1. type-I clathrate Ge15P8Te4: r²SCAN+rVV10 shear modulus G 56 GPa, elastic modulus 138 GPa
2. B3AsO6 (P2_12_12_1): r²SCAN shear modulus G 10 GPa, elastic modulus 21 GPa
3. HfRbAsS (R3m): r²SCAN shear modulus G 34 GPa, elastic modulus 83 GPa
4. Pt3SmGe (P4/nmm): r²SCAN shear modulus G 67 GPa, elastic modulus 177 GPa
5. Rh3Ga5GeO14 (R3): r²SCAN shear modulus G 78 GPa, elastic modulus 202 GPa
6. Hf3BaN4 (R-3m): r²SCAN shear modulus G 132 GPa, elastic modulus 322 GPa
7. HgPd8Ba3 (R3m): r²SCAN shear modulus G 29 GPa, elastic modulus 79 GPa
8. Mg7Ge9O24 (P1): r²SCAN shear modulus G 52 GPa, elastic modulus 133 GPa
9. CuMgScS3 (R3m): r²SCAN shear modulus G 37 GPa, elastic modulus 95 GPa
10. BiCeBa2O6 (P-1): r²SCAN shear modulus G 50 GPa, elastic modulus 131 GPa
11. InNi4Y (F-43m): r²SCAN shear modulus G 58 GPa, elastic modulus 154 GPa
12. Nb6Zr7N15 (C2/m): r²SCAN shear modulus G 134 GPa, elastic modulus 336 GPa